## trigonal Ru2Ba3LiO9 (space group P-3m1), neutral vacancy on the Ba sublattice (site 2 of 2), 30-atom simulation cell
r2SCAN results
mean outward relaxation of the nearest neighbours around the defect: 0.025 Å
displacement d_max of the most displaced host atom: 0.151 Å

## tetragonal ordered In0.8Ga0.2P (space group I-4)
HSE06 results
theoretical band-gap energy: 1.58 eV
experimental value: In0.8Ga0.2P (alloy, F-43m): band gap = 1.54 eV (single crystal, 300 K, direct, absorption)

## tetragonal Al2CaSe4(100) slab (space group I422), slab thickness = 7.4 Å
HSE06 results
theoretical minimum direct energy gap: 3.859 eV

## monoclinic Zn2Cd4S5Te (space group Cm), neutral vacancy on the Cd sublattice (site 2 of 4), 24-atom simulation cell
r2SCAN+D3(BJ)-ATM results
remark: doubtful: the moment doesn't fit the electron count, so bands are partly filled on this k-mesh
total magnetization of the cell: 1.049 μ_B
maximum atom-resolved spin moment: 0.192 μ_B

## tetragonal SnAg2Au (space group I-4m2), substitutional Pd impurity at the Au site, 1 of 8 replaced
HSE06 results
energy of substitution: -0.88 eV

## BaSbAs (space group P3m1), (11-20) surface, 12.0 Å film
LDA results
vacuum work function: 3.45 eV

## tetragonal NiLaO2 (space group P4/mmm), substitutional Hf impurity at the Ni site, 1 of 8 replaced
PBEsol results
remark: doubtful
near-Fermi-level density of states (DOS, window half-width ≈ 0.4 eV): 0.199 states/eV per atom
spin polarization near the Fermi level: -22.42 %
total magnetization of the cell: 1.044 μ_B
maximum atom-resolved spin moment: 0.727 μ_B

## monoclinic NbZr5B3C2 (space group C2/m)
HSE06 results
V/N: 14.6 A^3/atom

## monoclinic La6PAs5(010) slab (space group C2/m), slab thickness = 12.9 Å
PBEsol results
vacuum work function: 3.39 eV

## monoclinic Pt4Ca3Si2(010) slab (space group C2/m), slab thickness = 8.5 Å
vdW-DF-cx results
remark: doubtful: it includes the strain energy of another functional's geometry
γ_surf: 1.32 J/m2

## Hf3AlC (space group Cmcm), S substituting for C, 1 in 6
r2SCAN results
near-Fermi-level density of states (DOS, window half-width ≈ 0.4 eV): 0.504 states/eV per atom

## PtSTe (space group C2/m), neutral S-on-Te antisite, 36-atom cell, from the pure elements
rVV10 results
defect formation energy: -0.01 eV

## YScO3 (space group Pnma), Sb substituting for Sc, 1 in 8
HSE06 results
theoretical largest gap near EF: 3.276 eV
theoretical gap between the highest occupied and lowest unoccupied levels: 3.276 eV
experimental value: YScO3 (amorphous): band gap = 6.0 eV (film)

## CoRh2, (0001) surface slab, slab thickness ca. 13 Å, Miller indices {111} in the underlying cubic lattice, Ru substitution at the outermost Rh positions
r2SCAN results
near-Fermi-level density of states (DOS, window half-width ≈ 0.2 eV): 1.161 states/eV per atom
spin polarization near the Fermi level: -16.82 %
maximum atom-resolved spin moment: 2.035 μ_B

## Ir3RhAl4 (space group I4/mmm), (100) surface, 10.6 Å film
SCAN+rVV10 results
remark: doubtful: it includes the strain energy of another functional's geometry
γ_surf: 2.56 J/m2

## rhombohedral Al2Pt4LaMg(11-20) slab (space group R-3m), slab thickness = 10.7 Å
PET-OMAD-S (machine-learned potential) results
γ_surf: 1.29 J/m2